Computed values

* rock-salt PbSe [Fm-3m], I on Se's site: r2SCAN+rVV10 Bader charge of the I atom (defect charge +1) -0.53 e